TaZn₃ (P6₃/mmc) by vdW-DF3-opt1 -> N(E) within ~0.4 eV of E_F 0.373 states/eV per atom
HfPt2NiSi4 (Pm), Pd substituting for Pt (9-fold site), 1 in 8 by r²SCAN -> N(E) within ~0.4 eV of E_F 0.330 states/eV per atom
Sc₁₀FeRu (P1̄) by HSE06 -> N(E) within ~0.4 eV of E_F 0.762 states/eV per atom, maximum phonon frequency at Γ (simulation cell) 277.1 1/cm
Y2Pd3CuGa4 (P-4m2) by SOGGA -> N(E) within ~0.4 eV of E_F 0.563 states/eV per atom
Hf₆ZrN₇ (C2/m) by HSE06 -> N(E) within ~0.4 eV of E_F 0.268 states/eV per atom
Ca2Pt3Zn (R-3m), neutral Ca vacancy, 24-atom cell by PBEsol -> N(E) within ~0.4 eV of E_F 0.406 states/eV per atom
Sc₂Pd₅Au₅ (C2/m) by r²SCAN+SOC -> N(E) within ~0.4 eV of E_F 0.307 states/eV per atom
Ti₂NbAl₉ (I4/mmm), vanadium incorporated on the Ti sublattice, 1 in 8 by PBEsol (remark: doubtful: it relaxed to a cell whose proportions differ from the given one's by over 8%) -> N(E) within ~0.4 eV of E_F 0.350 states/eV per atom
MgRh2PdB (P4/mmm), neutral B vacancy, 30-atom cell by r²SCAN -> N(E) within ~0.4 eV of E_F 0.840 states/eV per atom
Ti₁₂InSn₃ (Pmmm), neutral Sn vacancy (V_Sn) (site 1 of 2), 32-atom cell by r²SCAN -> N(E) within ~0.4 eV of E_F 1.475 states/eV per atom
CaY₃Zr₂N₆ (C2/m) by optB88-vdW -> N(E) within ~0.4 eV of E_F 0.147 states/eV per atom
BaPt₄Si₄ (I4/m) by r²SCAN+SOC -> N(E) within ~0.4 eV of E_F 0.261 states/eV per atom